First-principles data

compound  symmetry  system  method  remark  result
AgCo2Nb4  Cmmm  -  SOGGA11  -  density of electronic states g(E) within roughly 0.4 eV on either side of the Fermi level 1.099 states/eV per atom; mixing energy relative to Nb4Co3 and Nb4Ag3 in the P6/mmm structure 61.30 meV/atom
Pt3SSe2Te3  Cm  2D sheet, 1 layer  rev-vdW-DF2  doubtful  CBM depth below vacuum 4.8 eV
Al3CuNb2  P63/mmc  -  optB88-vdW  -  B_0 147 GPa
AsSeCl  P21/m  -  rev-vdW-DF2  without LO-TO splitting  maximum zone-center phonon frequency (no LO-TO splitting) 265 1/cm
PbPt3La4  Pmm2  -  HSE06  -  density of electronic states g(E) within roughly 0.4 eV on either side of the Fermi level 0.549 states/eV per atom
WMoGe2  P-6m2  -  optB88-vdW  -  density of electronic states g(E) within roughly 0.2 eV on either side of the Fermi level 0.341 states/eV per atom; ⟨v_F⟩ 4.325 10⁵ m/s
Zr12In2BiSb  Fm-3  -  PET-OMAD-S (machine-learned potential)  -  volume per atom 22 Å³/atom
Al3Ru2  I4/mmm  (110) surface, 4.3 Å film  optB88-vdW  -  WF 4.8 eV